compound & system & theory & remark & s contribution to the local spin moment in the PAW sphere [electrons] & α minus β p-electron population in the atom's PAW sphere [electrons] & l = 2 spin population in the atom's PAW augmentation sphere [electrons] \\
\hline
amorphous InGaZnO4 of low density (5.53 g/cm³) & Zn atom (neighbours O at 1.87, 1.95 and 2.00 Å; nearest metal In at 3.02 Å; 2.02 Å from the defect) at an O vacancy (charge +1; the missing O was bonded to 2 In, 1 Ga and 1 Zn; nearest metals Ga at 1.7 Å, Zn at 2.0 Å, In at 2.5 Å, In at 2.9 Å and Ga at 3.2 Å) & LAK on r2SCAN geometries & a learned potential made the glass; this form is never the stable one in HSE06 & 0.016 & 0.024 & 0.014 \\